B-site Al substitutional in a freestanding hexagonal BN sheet / dielectric-dependent range-separated hybrid r²SCAN (remark: such values missed their lab check) / (0/-) charge transition level above the VBM 5.90 eV / (0/-1) charge transition level relative to the vacuum level -1.95 eV
the aqueous cleavage of the Ge-Ge bond of GeH(GeH3)F-GeH3 (a cluster model of germanium) by HF, 3 further explicit waters, etchant at 1 mol/L, associative path / PBE0-D3(BJ)/SMD//B3LYP-D4 (remark: this method missed its lab check; ωB97M-V's barriers for Ge and SiGe are far above those from measured etch rates) / Gibbs free energy barrier at 25 °C (largest rise from the reactants or any preceding minimum) 145.8 kJ mol⁻¹ / log10 of the per-bond transition state theory rate in s⁻¹ at 25 °C in 1 M etchant -12.7
gas-phase reaction BMe2Et → BMe2 + Et / a collision-limit estimate on ωB97M(2)//PBE0-D3(BJ) (remark: not checked against measurements) / upper limit of log10 k∞ (k∞ in s⁻¹) at 200 °C -26.6 / upper limit of log10 k∞ (k∞ in s⁻¹) at 300 °C -18.5 / upper limit of log10 k∞ (k∞ in s⁻¹) at 400 °C -12.7
thermally activated (plasma-free) ALD of Mo₃Si on Mo₃Si(110) with Si termination, half-cycles in the order MoI₄, Si₃H₈, doses: 10 Pa for 2 s then 100 Pa for 10 s, with 5 s purges / a mean-field microkinetic model on RPBE//rev-vdW-DF2 (worse than guessing on published processes) (remark: this model missed its lab check; growth from the precursor alone may be false; some by-products' volatility is assumed; unlimited, CVD-like growth from an endless supply of gas, off the film's composition; the amount may depend on the film's assumed reach) / net GPC (Mo, 200 °C) 39 atoms/nm² / net GPC (Si, 200 °C) 78 atoms/nm²
amorphous InGaZnO4 of low density (5.53 g/cm³), O atom (bonded to 1 In, 1 Ga and 1 Zn; 2.67 Å from the defect) at an O vacancy (charge 0; the missing O was bonded to 1 In, 1 Ga and 2 Zn; nearest metals Ga at 1.6 Å, Zn at 1.8 Å, In at 2.2 Å, Zn at 2.6 Å and Ga at 3.5 Å) / r2SCAN meta-GGA (remark: not checked against measurements; a learned potential made the glass; with the core hole its sign may differ) / O 1s binding energy shift in the initial-state approximation, relative to the O mean in the pristine film -0.07 eV / O 1s BE shift (initial state only, same atom, defective minus pristine) 0.17 eV
gaseous AlMe2(OEt), name: ethoxodimethylaluminium / binary-encounter-Bethe (BEB) theory on Hartree-Fock orbitals with an ωB97M-V threshold (remark: not checked against measurements) / electron-impact ionization rate constant (Maxwellian EEDF, Te = 2 eV) 2.7e-16 m³/s / electron-impact ionization rate constant (Maxwellian EEDF, Te = 3 eV) 2.5e-15 m³/s / electron-impact ionization rate constant (Maxwellian EEDF, Te = 5 eV) 1.8e-14 m³/s / electron-impact ionization rate constant (Maxwellian EEDF, Te = 10 eV) 1e-13 m³/s
surface reaction NO(ads) → N(ads) + O(ads) on Cu(111) / rev-vdW-DF2 (remark: this method missed its lab check) / reaction barrier measured from the adsorbed reactant 1.55 eV
t-phase (P42/nmc) ZrO₂ with Al and Si dopants on 6.25% and 3.12% of the cation sites and compensating vacancies on 1.56% of the O sublattice, stress-free, one quasi-random Zr29Al2SiO63 cell / r²SCAN+rVV10 (remark: the tetragonal cell is distorted, and is tetragonal only on average) / average Bader charge of Al 2.58 e / average Bader charge of Zr 2.70 e / average Bader charge of Si 3.31 e / average Bader charge of O -1.38 e
one Li atom on a perfect hexagonal SiO₂ bilayer sheet without a substrate, where it lands / r²SCAN+rVV10 (remark: this method missed its lab check) / distance from the sheet's mid-plane 2.60 Å
BBr* + H* → HBr* + B* on Mo(110) / optB88-vdW//rev-vdW-DF2 (remark: not checked against measurements) / reaction energy with each species adsorbed separately 1.68 eV
InGaZnO4 (R3m) with Ce on 11.1% of the Ga sites (1.4×10²¹ cm⁻³), crystal with Ga and Zn in separate layers, periodic array of neutral dopants, at the undoped r2SCAN lattice, no spin-orbit coupling / TASK on r²SCAN geometries (remark: not checked against measurements; dopant states pin the Fermi level, so the carrier count is an estimate) / VBM shift upon doping, with host-core alignment 0.005 eV / fraction of spectral weight preserved at the valence band edge 94 % / Ce share of the VB edge 0.2 % / minority-minus-majority spin splitting of the valence band maximum (VBM) 0.001 eV / host-core-aligned shift of the conduction band minimum (CBM) with doping 0.077 eV / unfolded spectral weight of the conduction band minimum 74 %
gas-phase reaction TaF4(NMe2) → TaHF4 + MeN=CH2 / ωB97M-V//PBE0-D3(BJ) (remark: not checked against measurements; the saddle lies below the separated products) / enthalpy of activation, ΔH‡, at T = 298 K for one step 184.2 kJ mol⁻¹ / Gibbs free energy of activation at 298 K and 1 bar (one step) 186 kJ mol⁻¹ / Gibbs free energy of activation at 500 K and 1 bar (one step) 187 kJ mol⁻¹ / Gibbs free energy of activation at 700 K and 1 bar (one step) 188 kJ mol⁻¹
bare Ru(0001), TiCl4 adsorbed on a full inhibitor layer of bis(dimethylamino)dimethylsilane (bound by SiMe2(NMe2)2 → SiC6H17N2* + ½ H2; 1.9 per nm²), 1.57 nm² cell, gas at 10 Pa / transition-state theory on optB88-vdW//r²SCAN+rVV10 (remark: not checked against measurements; it binds more strongly between the inhibitors; the adsorbed precursor is ionized, so this holds only at about one per cell; with estimated vibrations) / log10 of the equilibrium fractional coverage by the intact molecule at 250 °C, ignoring reactions -3.4
wurtzite AlN with Zn on 6.25% of the cation sites and compensating vacancies on 2.08% of the N sites, stress-free, one quasi-random Al45Zn3N47 cell, uniform polarization reversal through the layered hexagonal structure / r²SCAN+rVV10 / average volume per cation in the transition-state structure 19.88 Å^3 / ratio of lattice constants c/a at the transition state 1.304 / calculated VBM–CBM gap (at the transition state) 1.32 eV
a free-standing (101) film of 2 cation layers cut from tetragonal (P42/nmc) ZrO2, indexed on a 3.6 × 3.6 × 5.2 Å cell, with 4 × (O replaced by 2 F) on each face per 45 Å² cell / HSE06 on r²SCAN+rVV10 geometries (remark: not checked against measurements; the film left that phase as it relaxed, and what it became depends on the search; the phase may yet survive in DFT) / surface excess energy per unit area, averaged over the top and bottom surfaces and referenced to the crystal and free HF and H₂O at 0 K -1.229 J/m^2 / relative energy ΔE with the bulk m-phase (P21/c) and isolated HF and H₂O at 0 K as reference states -776.4 meV per cation / reaction energy ΔEr of the pristine film with HF, releasing H₂O, per O replaced by 2 F (negative if favourable) -1.656 eV / absolute electrostatic potential energy difference between the vacuum regions on either side of the slab 0.00 eV
reaction TiF* → Ti* + F* on Si-terminated C54-TiSi2(111) precovered with 8.8 Si per nm², 1.36 nm² cell / harmonic transition-state theory on RPBE//rev-vdW-DF2 (remark: the surface itself rearranges; no saddle was found on the path) / log10 of the rate constant of the forward reaction in s⁻¹ at 200 °C 2.1 / log10 of the rate constant of the forward reaction in s⁻¹ at 300 °C 4.1 / log10 of the rate constant of the forward reaction in s⁻¹ at 400 °C 5.4 / log10 of the site-normalized backward rate constant in s⁻¹ at unit coverages, 300 °C 11.1
Au, substitutional Zr neighboring a monovacancy, in the lowest form on its migration path / RPBE (remark: the same calculation in PBEsol missed its lab check) / lowest eigenvalue of the elastic dipole tensor (positive for lattice expansion) -3.3 eV / median of the three elastic dipole tensor eigenvalues (positive when the crystal tends to expand) -3.0 eV / elastic dipole tensor, max. principal value (> 0 for expansion) -3.0 eV
thermal ALD of Rh on Rh(111) from Rh(hfac)(CO)2, then O2, then NH3, doses: 10 Pa for 2 s then 100 Pa for 10 s then 100 Pa for 10 s, with 5 s purges, hfac: hexafluoroacetylacetonate / a mean-field microkinetic model on optB88-vdW//rev-vdW-DF2 (worse than guessing on published processes) (remark: this model missed its lab check; the model has no sink for the precursor's carbon, so any that stays limits growth; no growth of Rh, with solid C favoured; that may be false, as this functional puts deposition too far uphill) / net GPC (Rh, 100 °C) 0.00 atoms/nm²
tetragonal (P42/nmc) Hf₀.₅Zr₀.₅O₂:Cd with Cd at a cation-site fraction of 9.38% and compensating V_O at an O-site fraction of 4.69%, stress-free, one quasi-random Zr15Hf14Cd3O61 cell / r²SCAN+rVV10 (remark: the tetragonal cell is distorted, and is tetragonal only on average) / theoretical density 8.049 g cm⁻³
wet-etch step in which aqueous H₂PO₄⁻ breaks the Si-O bond of the SiO₂ cluster model Si(OH)₃-OSiH₃, 3 further explicit waters, etchant at 1 mol/L, associative path / ωB97M-V/SMD//B3LYP-D4 (remark: this method missed its lab check) / free energy of the pre-reaction complex with respect to the isolated reactants at 25 °C 5.6 kJ mol⁻¹ / G(TS1) − G(separated reactants) for Si–O formation at 25 °C 34.2 kJ mol⁻¹ / ΔG of the first intermediate (adduct) vs. separated reactants at 25 °C 33.2 kJ mol⁻¹ / Gibbs energy ΔG of transition state 2 (transfer of hydrogen) relative to the infinitely separated reactants at 25 °C 61.8 kJ mol⁻¹ / G_rel of intermediate 2 (adduct, 25 °C, reference: reactants at infinite separation) 61.4 kJ mol⁻¹ / G(product complex) − G(separated reactants) at 25 °C 14.0 kJ mol⁻¹
[Zn(C₂O₄)(H₂O)₄] in water, octahedral, singlet, ligand bound by 2 carboxyl O; ligand, in any protonation state: oxalate / B3LYP-D4/C-PCM with no outer waters / highest harmonic vibrational frequency 3828 cm-1
a-HfO₂ with a surface OH coverage of 6.7 per nm², reaction [C6H5N]H* + Hf(OtBu)4 → [C6H5N]Hf(OtBu)3* + tBuOH (Hf(OtBu)4 = tetrakis(tert-butoxo)hafnium) at a full inhibitor layer of aniline (bound by aniline + OH* → C6H6N* + H2O; 4.2 per nm²), 1.19 nm² cell, gas at 10 Pa / transition-state theory on rev-vdW-DF2//r²SCAN+rVV10 (remark: not checked against measurements; crowded by its periodic images; from a constrained structure, not a true saddle; one patch of a glass that a learned potential made; the products lie above the transition state; with estimated vibrations) / log10 of the rate constant from the adsorbed state in s⁻¹ at 250 °C -20.7
amorphous Ga-Zn mixed oxide with a molar Ga-to-Zn ratio of 1:2, H atom (neighbours Ga at 1.55 Å (which has 3 O); nearest O at 2.65 and 2.82 Å) at an O vacancy holding one H (charge 0; as H on metal; the missing O was bonded to 3 Ga; nearest metals Ga at 1.7 Å, Ga at 1.9 Å, Ga at 2.1 Å, Zn at 2.6 Å and Zn at 3.4 Å) / HSE06 on r²SCAN geometries (remark: a learned potential made the glass; it may ionize in a larger cell; this form is never the stable one in HSE06) / s-orbital spin population in the atom's PAW sphere 0.013 electrons
zinc-blende GeSi [F-43m], Ta on Ge's site / r²SCAN with HSE06 band edges / minimum stable charge state -1 e